DFT results

Within r2SCAN, monoclinic manganese palladium germanide (Mn5Pd6Ge) [C2/m, no. 12] is found to have a site moments (Ge) of -0.05 μB.
Within r2SCAN shifted to the HSE06 gap, triclinic Na6Cu9(PO4)8 [P-1, no. 2] is found to have an onset of direct absorption at 1 per μm of 3.87 eV, a calculated onset above band gap of 0.30 eV, an onset of direct absorption at 10 per μm of 4.18 eV, a direct absorption at 589 nm of 0.00 per μm and an efficiency of an ideal solar cell 0.5 μm thick by direct absorption of 0.2 %.
Within r2SCAN, monoclinic Rh2GeAs [P21/m, no. 11] is found to have an electrons per atom (filled shells, As 4s) of 1.6, a band centre from the Fermi level (filled shells, As 4s) of -12.10 eV, an electrons per atom (filled shells, As 4p) of 3.3 and a band centre from the Fermi level (filled shells, As 4p) of -4.72 eV.
Within r2SCAN+U, trigonal potassium strontium molybdenum fluoride (KSrMoF6) [P-31c, no. 163] is found to have a quadrupole coupling size (Sr) of 61.8 MHz, a highest NQR line (Sr) of 10.3 MHz, a field gradient Vzz (Mo) of 2.47 ×10²¹ V/m², a field gradient's asymmetry (Mo) of 0.00, a quadrupole coupling size (Mo) of 1.31 MHz and a highest NQR line (Mo) of 0.394 MHz.
Within r2SCAN, rhombohedral tricalcium tellurate [R3, no. 146] is found to have a mean Bader basin volume (Ca) of 12.0 Å³, a mean Bader basin volume (Te) of 8.5 Å³ and a mean Bader basin volume (O) of 14.9 Å³.
Mg5CuAu6 [Immm] was studied in r2SCAN, where its resistivity times mean free path along worst axis equals 11.5 ×10⁻¹⁶ Ω m².
cubic intermetallic HfPdPtIn [F-43m, no. 216] was studied in r2SCAN, where its colour CIELAB (L*) equals 66, its colour CIELAB (a*) equals 11, its colour CIELAB (b*) equals -3 and its colour CIELAB (C*) equals 11.
Within r2SCAN+rVV10, rhombohedral manganese indium tin selenide (MnIn4SnSe8) [R3m, no. 160] is found to have a mean Bader charge (Mn) of 1.18 e, a mean Bader charge (In) of 1.20 e, a mean Bader charge (Sn) of 0.92 e and a mean Bader charge (Se) of -0.86 e.